{"compound": "AlN", "system": "Au on the Al site (AuAl), neutral, 2 unpaired electrons, averaged over directions", "method": "PBEsol (partly with r²SCAN force constants) + T-matrix and Boltzmann transport", "remark": "the same calculation in r2SCAN missed its lab check; leaves out scattering by the defect's spin or reorientation; rough, as its electronic state depends on the k-points; sensitive to a small gap between the defect's levels", "critical defect concentration for a 10% drop in κ_L at 300 K [cm⁻³]": 1.4e+18, "critical defect concentration for a 50% drop in κ_L at 300 K [cm⁻³]": 2.5e+19}
{"compound": "rutile SnO2", "space_group": "P42/mnm", "system": "C on O's site, charge -1, 1 unpaired electron, no free-carrier scattering, averaged over directions", "method": "r²SCAN + T-matrix and Boltzmann transport", "remark": "this method missed its lab check on dopants that give free carriers; the defect's scattering is probably a little low; leaves out scattering by the defect's spin or reorientation", "critical defect concentration for a 10% drop in κ_L at 300 K [cm⁻³]": 1e+20}
{"compound": "β-Ga2O3", "system": "Ba on the Ga site (BaGa), tetrahedral Ga site, charge -1, no free-carrier scattering, averaged over directions", "method": "r²SCAN + T-matrix and Boltzmann transport", "remark": "this method missed its lab check on dopants that give free carriers; the defect's scattering is probably a little low", "critical defect concentration for a 10% drop in κ_L at 300 K [cm⁻³]": 8.6e+18, "critical defect concentration for a 50% drop in κ_L at 300 K [cm⁻³]": 1.6e+20}